Calculations on ZrMoO5 (C2/c) with r2SCAN+D3(BJ) yield an electron effective mass of 1.21 mₑ.
With HSE06, we obtain for a (10-11)-oriented slab of Mg2LaAs2 (roughly 10 angstroms thick, using the ordered phase's crystallographic axes) a work function of 4.5 eV.
Calculations on a (11-20)-oriented rhombohedral MgVN2 surface (#166) (film thickness 5.8 Å) with SCAN+rVV10 yield a total magnetic moment per atom of 0.2 μB/atom.
Calculations on a (1 0 1)-oriented tetragonal BaMg2Bi2 surface (#139) (film thickness 8.8 Å) with HISS yield an EA of 3.3 eV.
With HSE06, we obtain for a (100)-oriented slab of Ca3Mg2Zn2 (thickness ≈ 11 Å, indices referred to the ordered cell, Al substituted for the outermost Mg) a work function of 3.4 eV.
With PBEsol, we obtain for the (100) surface of Ti4CrGa3 (I4/mmm) (6.4 Å film) a work function of 4.5 eV.
With r²SCAN, we obtain for Co substituting for Mn in La2MnPt4Si3 (P-4m2) (1 in 4) (remark: not the ground state) a N(E) within ~0.4 eV of EF of 0.526 states/eV per atom, a spin polarization near the Fermi level of -6.93 %, a cell spin magnetic moment of 14.86 Bohr magnetons and a largest atomic spin magnetic moment of 4.010 Bohr magnetons.
With HSE06, we obtain for Sb on the Ag site (Sb_{Ag}) in cubic PtAg3 (#221) (1/24 substitution) a N(E) within ~0.4 eV of EF of 0.213 states/eV per atom.
Calculations on a neutral vanadium-on-Si antisite defect (site 6 of 6) in rhombohedral V2Co3NiSi6 (#160) (36-atom cell, μi = μi(pure element)) with HSE06 (remark: doubtful: it includes the strain energy of another functional's geometry) yield a formation energy E_f of 2.3 eV.
Calculations on tetragonal MgBePb2P4 (#82) with GLLB-SC yield a calculated bandgap of 0.7 eV.
Calculations on monoclinic Ba7Sb4O (#12) with HSE06 yield a calculated bandgap of 1.6 eV.
Calculations on the (010) surface of LiAuP2 (C2/m) (11.3 Å film) with TM yield a work function of 4.8 eV.
Calculations on Cd6Zn6S9TeSe2 (P31m) with Stillinger-Weber (force field) yield a polycrystalline transverse sound velocity of 2.774 km s⁻¹ and a Debye temperature from elastic constants of 321.8 K.
With HISS, we obtain for Nb on the vanadium site (Nb_{V}) (14-fold site) in tetragonal V3Cr (#123) (1/24 substitution) a N(E) within ~0.4 eV of EF of 0.723 states/eV per atom.
Calculations on TiVPtSe6 (Cm) with r2SCAN+D3(BJ) yield a total magnetic moment per atom of 0.1 μB/atom.
Calculations on a neutral N interstitial in ZrPd2Si2 (I4/mmm) (25-atom cell, from the pure elements) with r²SCAN yield a formation energy E_f of 0.5 eV.